Computed values

TiTaRu2 intermetallic (space group P4/mmm) / DFT (PBE) (remark: doubtful) / near-Fermi-level density of states (DOS, window half-width ≈ 0.4 eV): 0.722 states/eV per atom
Zr5Ge3 (zirconium germanide) (space group P6_3/mcm), substitutional Ga on the Ge site (Ga(Ge)), x_Ga = 8.33% / DFT-LDA / near-Fermi-level density of states (DOS, window half-width ≈ 0.4 eV): 0.511 states/eV per atom
NbS (space group P-3m1) / r2SCAN meta-GGA / near-Fermi-level density of states (DOS, window half-width ≈ 0.4 eV): 0.603 states/eV per atom
MgHg2N2 (magnesium mercury nitride) (space group P-3m1), neutral vacant Hg site (Va(Hg)), supercell of 35 atoms / MS2 / near-Fermi-level density of states (DOS, window half-width ≈ 0.4 eV): 0.407 states/eV per atom
TaMoC2 (tantalum molybdenum carbide) (space group P-6m2) / DFT-LDA / near-Fermi-level density of states (DOS, window half-width ≈ 0.4 eV): 0.527 states/eV per atom
Ti2P (space group P31m), Se substituting for P (site 2 of 2), 1 in 9 / LAK (remark: doubtful) / near-Fermi-level density of states (DOS, window half-width ≈ 0.4 eV): 0.731 states/eV per atom
ordered Hf0.5Zr0.5Si2 (space group Pmma) / DFT-LDA / near-Fermi-level density of states (DOS, window half-width ≈ 0.4 eV): 0.253 states/eV per atom
RuRhAl2 (space group Pm) / DFT (PBEsol) (remark: doubtful) / near-Fermi-level density of states (DOS, window half-width ≈ 0.4 eV): 0.363 states/eV per atom
Rh2Ni3Al10 intermetallic (space group P4/mmm), neutral vacant Al site (Va(Al)) (next to 6 Al and 4 Ni), supercell of 30 atoms / PW91 / near-Fermi-level density of states (DOS, window half-width ≈ 0.4 eV): 0.412 states/eV per atom
ordered CoAuIn1.5Al1.5 (space group Pm) / DFT-LDA / near-Fermi-level density of states (DOS, window half-width ≈ 0.4 eV): 0.358 states/eV per atom
ordered Hf0.75Ti0.25C (space group C2/m), neutral vacant Hf site (Va(Hf)) (site 1 of 2), supercell of 32 atoms / DFT (PBEsol) / near-Fermi-level density of states (DOS, window half-width ≈ 0.4 eV): 0.275 states/eV per atom
V3S4 (space group P63/m) / rev-vdW-DF2 / near-Fermi-level density of states (DOS, window half-width ≈ 0.4 eV): 0.593 states/eV per atom